Computed values

Within PET-MAD-S 1.6 (machine-learned potential), YRh2Sn [#139] (remark: doubtful: it relaxed to a cell whose proportions differ from the given one's by over 8%) is found to have a ΔH_f of -0.82 eV per atom.